Calculated properties

Compound  Symmetry  Case  Theory  Result  observed
Sb2Se2Te  R3m  +1.5% shear strain between [11-20] and [1-100]  B1WC  theoretical VBM–CBM gap 0.84 eV  -
Ba2Ca2Zn2AsPBi2  Cm  at 6 GPa  HSE06  theoretical lowest direct bandgap 0.876 eV  -
1T-ZrTe2  P-3m1  +1.6% uniaxial strain along [1-100]  rSCAN  electronic DOS in a window of about ±0.2 eV centered on the Fermi energy 0.224 states/eV per atom; mean Fermi velocity ⟨vF⟩ 3.754 10⁵ m/s  -
AuInS2  P42/m  -  HSE06  ΔHf -0.46 eV per atom  -
SnO  Pmn21  +6.75% shear strain between [100] and [001]  HSE06+D3(BJ)  theoretical lowest direct bandgap 2.761 eV  unstrained SnO (P4/nmm): smallest direct gap = 2.5 eV
HfSc2Pt2Ag3  Amm2  at 10 GPa  r2SCAN  unit-cell parameter a 3.160 angstrom; b 12.40 angstrom; lattice parameter c 7.165 angstrom; crystallographic density Dx 11.62 g/cm³; average distance from each atom to its closest neighbor 2.714 angstrom; shortest Hf–X distance (X in the first shell) 2.677 angstrom  -
2H-WTe2  -  at 1 GPa  TM  median of the optical transition energies 3.405 eV  -
Cu4Sc4Se7S  Imm2  -  WC  electron effective mass 1.24 mₑ  -
La3Mg4Lu  P4/mmm  +0.75% biaxial strain in the (001) plane  r2SCAN  unit-cell parameter a 3.914 angstrom; lattice parameter c 15.71 angstrom; crystallographic density Dx 4.754 g/cm³; average distance from each atom to its closest neighbor 3.366 angstrom; shortest La–X distance (X in the first shell) 3.427 angstrom; longest center-to-vertex distance in the La coordination polyhedron 4.057 angstrom  -
KCaHgSb  P-43m  -  r2SCAN  hole effective mass mh* harmonically averaged over directions 0.411 mₑ; G_VRH 18.68 GPa; modulus of elasticity (Hill average) 45.45 GPa; c11 54.07 GPa; c12 13.09 GPa  -
Cs2HfF4Br2  C2/m  -  PBEsol  G_VRH 5.17 GPa; modulus of elasticity (Hill average) 13.67 GPa; VRH Poisson's ratio 0.322; aggregate shear-wave velocity VS 1.064 km s⁻¹; θD^el 117.6 K  -
TiAgCu2  Pmm2  -  SevenNet-0 (machine-learned potential)  atomic volume 14.8 Å3/atom  -